rhombohedral zirconium(IV) selenide [R-3m], at T = 300 K
functional: r2SCAN+rVV10
grain-interior phonon thermal conductivity parallel to a at 100 nm grain size: 6.2 W/m·K
lattice contribution to the thermal conductivity along b within one grain of size 100 nm: 6.2 W/m·K
lattice thermal conductivity κL of an individual 100 nm crystallite along the c axis: 1.1 W/m·K

rhombohedral TlLuTe2 [R-3m], at T = 300 K
functional: r2SCAN+rVV10
grain-interior phonon thermal conductivity parallel to a at 100 nm grain size: 1.1 W/m·K
lattice contribution to the thermal conductivity along b within one grain of size 100 nm: 1.1 W/m·K
lattice thermal conductivity κL of an individual 100 nm crystallite along the c axis: 0.80 W/m·K

tetragonal Cu2BeSiSe4 [I-42m], at T = 600 K
functional: r²SCAN
grain-interior phonon thermal conductivity parallel to a at 100 nm grain size: 2.5 W/m·K
lattice contribution to the thermal conductivity along b within one grain of size 100 nm: 2.5 W/m·K
lattice thermal conductivity κL of an individual 100 nm crystallite along the c axis: 1.8 W/m·K

rhombohedral tricalcium tungstate [R-3], at T = 300 K
functional: r²SCAN
grain-interior phonon thermal conductivity parallel to a at 100 nm grain size: 4.2 W/m·K
lattice contribution to the thermal conductivity along b within one grain of size 100 nm: 4.2 W/m·K
lattice thermal conductivity κL of an individual 100 nm crystallite along the c axis: 3.6 W/m·K